## reaction N2H4* → 2 NH2* on Ru(0001) precovered with 3.1 Me-amd per nm², 1.59 nm² cell, Me-amd: N,N'-dimethylacetamidinate
harmonic transition-state theory on optB88-vdW//rev-vdW-DF2 results
remark: the same calculation in rev-vdW-DF2 missed its lab check on clean surfaces' barriers
log10 of the forward rate constant in s⁻¹ at 200 °C: 8.2
log10 of the forward rate constant in s⁻¹ at 300 °C: 9.0
log10 of the forward rate constant in s⁻¹ at 400 °C: 9.6
base-10 logarithm of the per-site reverse rate constant in s⁻¹ at 300 °C and unit coverages: -10.3

## SiIOCH(CH₃)₂* dissociating to CH₃CH(CH₃)O* + SiI* on Si/Ti-terminated C54 TiSi₂(131) in the a < b < c axis convention
harmonic transition-state theory on r²SCAN+rVV10//rev-vdW-DF2 results
remark: the same calculation in rev-vdW-DF2 missed its lab check on barriers
log10 of the forward rate constant in s⁻¹ at 200 °C: 7.9
log10 of the forward rate constant in s⁻¹ at 300 °C: 8.8
log10 of the forward rate constant in s⁻¹ at 400 °C: 9.4
base-10 logarithm of the per-site reverse rate constant in s⁻¹ at 300 °C and unit coverages: 6.6

## step Mo(C₆H₆)(CO)₃* + O* → Mo(C₆H₆)(CO)₂* + CO₂* on Mo(110) with a preadsorbed O coverage of 9.1 nm⁻², 1.75 nm² of surface per periodic cell
harmonic transition-state theory on RPBE//rev-vdW-DF2 results
remark: the barrier may be far too high, as the path may not begin at the reactant's lowest pose; may be too fast, as any rise to the separated fragments isn't counted
log10 of the forward reaction rate per site in s⁻¹ at unit coverages and 200 °C: -38.9
log10 of the forward reaction rate per site in s⁻¹ at unit coverages and 300 °C: -29.9
log10 of the forward reaction rate per site in s⁻¹ at unit coverages and 400 °C: -23.5

## SiH₃CH₃* → SiH₂CH₃* + H* on C-precovered, Si-terminated Mo₃Si(110) (11.1 C/nm²), 1.35 nm² of surface per periodic cell
harmonic transition-state theory on RPBE//rev-vdW-DF2 results
remark: the surface itself rearranges; the layer rearranges into a lower form than its reference; an adsorbed state may be short-lived; it may split as it lands; the layer has a lower arrangement that the search missed; counts from the reactant's rearranged layer; may include a further rebuilding of the surface; the reactant is unbound in this method, so this means little
log10 of the forward rate constant in s⁻¹ at 200 °C: 5.4
log10 of the forward rate constant in s⁻¹ at 300 °C: 6.5
log10 of the forward rate constant in s⁻¹ at 400 °C: 7.3